{"formula": "ordered Hf0.25Ti0.75Si", "sg": "Pm", "case": "+1.5% biaxial strain in the (001) plane", "xc": "DFT (PBE)", "maximum first-shell bond length around titanium [Å]": 2.834, "out-of-plane strain normal to (001) [%]": -1.248}
{"formula": "Ga5InN6", "sg": "Cm", "xc": "DFT (PBEsol)", "ρ [g/cm3]": 6.317, "average distance from each atom to its closest neighbor [Å]": 1.955, "length of lattice vector a [Å]": 16.89, "lattice constant b [Å]": 3.232, "unit cell dimension c [Å]": 5.271, "β (conventional cell) [deg]": 90.10}